Calculated properties

Crystal & Symmetry & System & experimental value & Method & Remark & Result \\
\hline
As1 Ge1 Se1 & - & atomically thin sheet & - & PBEsol & - & ionisation energy 5.69 eV \\
Ca1 I1 K2 N1 & P4/mmm, no. 123 & - & - & PBE & - & E_form -0.54 eV atom⁻¹ \\
Mg2 Pb1 S1 Se2 & P-3m1, no. 164 & on the lattice of PbCd2SSe2 & - & r²SCAN & - & calculated energy gap 1.60 eV \\
Co1 O1 Pt1 Se1 & R3m, no. 160 & - & - & PBE & doubtful & mean density of states in a window of roughly ±0.2 eV centred on EF 0.436 states/eV per atom \\
Hg3 S2 Se1 & P3m1, no. 156 & at 4 GPa & - & MACE-MPA-0 (machine-learned potential) & - & mean atomic volume 26.4 Å³/atom \\
Mg3 O5 Zn2 & C2/m, no. 12 & -1.6% biaxial strain in the (001) plane & - & PBE+D4 & - & calculated energy gap 2.35 eV \\
Co1 Hf1 Ni1 Si2 & I-4m2, no. 119 & -1% uniaxial strain along [110] & - & PET-OMat-S (machine-learned potential) & - & mean atomic volume 13.4 Å³/atom \\
Cu2 O1 & Pn-3m, no. 224 & - & band gap 2.0 eV (0 K) & GW (G0W0 from PBE) & - & calculated energy gap 1.01 eV \\
In1 N2 Sc1 & R-3m, no. 166 & at 2 GPa & - & rev-vdW-DF2 & - & calculated energy gap 1.86 eV \\
GeSi9 & Cm & -1% uniaxial strain along [010] & - & PBEsol & - & mean atomic volume 20.2 Å³/atom \\
F4 Ga1 K1 & I-4m2, no. 119 & - & - & PET-MAD-S 1.6 (machine-learned potential) & - & polycrystalline shear modulus in the Voigt-Reuss-Hill approximation 15.20 GPa; VRH Young's modulus 38.64 GPa; C11 56.01 GPa; C12 19.98 GPa; C13 16.91 GPa; C33 38.73 GPa \\
Sc7AlN8 & C2/m & -2.4% uniaxial strain along [100] & - & PBEsol & - & cell length a 13.35 Å; unit-cell parameter b 3.149 Å; cell length c 10.32 Å; ρ 4.392 g/cm³; average nearest-neighbor distance 2.150 Å; shortest bond length from Sc to its first coordination sphere 2.152 Å \\
Hf1 N3 Ti1 Zr1 & P3m1, no. 156 & - & - & MACE-MPA-0 (machine-learned potential) & - & mean atomic volume 11.2 Å³/atom \\
Ba3 In2 O3 Se3 & Imm2, no. 44 & - & - & PBEsol & - & mean atomic volume 24.8 Å³/atom \\
Al2 Ca1 Hf1 O6 & P4/mmm, no. 123 & - & - & PBEsol & - & mean atomic volume 9.7 Å³/atom \\
MgZnSiGeO6 & R3 & - & - & PBE & - & mean atomic volume 9.7 Å³/atom \\
Fe1 Mn2 Ni5 & Pmmm, no. 47 & - & - & PET-OMat-S (machine-learned potential) & - & polycrystalline shear modulus in the Voigt-Reuss-Hill approximation 71.44 GPa; VRH Young's modulus 182.2 GPa; Poisson's ratio from the Hill-averaged bulk and shear moduli 0.276; longitudinal sound velocity vl (polycrystalline) 5.247 km/s; polycrystalline transverse sound velocity 2.921 km/s; ΘD (elastic) 430.5 K \\
Si1 Ta1 & Cmmm, no. 65 & - & - & r²SCAN & - & bulk modulus B0 190 GPa \\
Ge1 Se2 Sn1 & - & atomically thin sheet & - & SevenNet-l3i5 (machine-learned potential) & - & E_form -0.28 eV atom⁻¹ \\
In1 S4 Sn1 Ta2 & P-6m2, no. 187 & +1.5% uniaxial strain along [0001] & - & PBEsol & - & cell length a 3.280 Å; cell length c 35.45 Å; ρ 7.276 g/cm³; average nearest-neighbor distance 2.556 Å; shortest bond length from Sn to its first coordination sphere 2.814 Å; longest Sn–X distance (X = first-shell neighbor) 2.848 Å \\
Li2 Nb1 S6 V1 & R3, no. 146 & - & - & SevenNet-l3i5 (machine-learned potential) & - & mean atomic volume 18.6 Å³/atom \\
Al1 Ga1 In2 O6 & Cm, no. 8 & - & - & optB88-vdW & doubtful: the differences between the cells may be largely numerical noise or rounding & harmonic mean of the directional hole effective masses 8.001 mₑ \\
Cu3 Ni3 Sn2 & Pm, no. 6 & at 3 GPa & - & LDA (VWN) & - & mean density of states in a window of roughly ±0.2 eV centred on EF 0.506 states/eV per atom \\
Mo1 S4 Sn1 & P3m1, no. 156 & at 8 GPa & - & rev-vdW-DF2 & - & cell length a 3.382 Å; cell length c 10.82 Å; ρ 5.314 g/cm³; average nearest-neighbor distance 2.466 Å; shortest bond length from Sn to its first coordination sphere 2.498 Å; longest Sn–X distance (X = first-shell neighbor) 2.505 Å \\